Computed values

Sr₂CoCuSn₄ (Amm2, #38) by DFT (r2SCAN) -> sizes of spin moments (with spin-orbit coupling, Co) 1.52 μB
Na₃CaPu₂S₆ (C2/m, #12) by DFT (r2SCAN) -> sizes of spin moments (with spin-orbit coupling, Pu) 4.20 μB, net spin moment (with spin-orbit coupling) 8.69 μB per formula unit
NaPuTe₂ (R3̄m, #166) by r2SCAN+rVV10 -> sizes of spin moments (with spin-orbit coupling, Pu) 4.78 μB, net spin moment (with spin-orbit coupling) 4.86 μB per formula unit
Tl₂ScPuSe₄ (P2/m, #10) by r2SCAN+rVV10 -> sizes of spin moments (with spin-orbit coupling, Pu) 4.62 μB
CsCrPuCl₆ (C2, #5) by r2SCAN+U -> sizes of spin moments (with spin-orbit coupling, Cr) 3.46 μB, sizes of spin moments (with spin-orbit coupling, Pu) 4.53 μB
Na₂CeUTe₄ (P2/m, #10) by r2SCAN+rVV10 -> sizes of spin moments (with spin-orbit coupling, Ce) 1.05 μB, sizes of spin moments (with spin-orbit coupling, U) 2.63 μB
NaBaPuCl₆ (P3̄1c, #163) by r2SCAN+rVV10 -> sizes of spin moments (with spin-orbit coupling, Pu) 4.55 μB, net spin moment (with spin-orbit coupling) 4.86 μB per formula unit
Co4RhIr (Immm) by DFT (r2SCAN) -> sizes of spin moments (with spin-orbit coupling, Co) 2.09 μB, sizes of spin moments (with spin-orbit coupling, Rh) 0.82 μB, sizes of spin moments (with spin-orbit coupling, Ir) 0.74 μB, net spin moment (with spin-orbit coupling) 9.36 μB per formula unit
Rb₃PuO₄ (P2/c, #13) by DFT (r2SCAN) -> sizes of spin moments (with spin-orbit coupling, Pu) 2.55 μB
Mn₂FeReO₆ (P2₁/c, #14) by r2SCAN+U -> sizes of spin moments (with spin-orbit coupling, Mn) 4.14 μB, sizes of spin moments (with spin-orbit coupling, Fe) 3.43 μB, sizes of spin moments (with spin-orbit coupling, Re) 0.43 μB
RbMnAuS2 (Cmme) by r2SCAN+rVV10 -> sizes of spin moments (with spin-orbit coupling, Mn) 4.04 μB
RbCrReO6 (C2) by r2SCAN+U -> sizes of spin moments (with spin-orbit coupling, Cr) 1.69 μB, net spin moment (with spin-orbit coupling) 2.00 μB per formula unit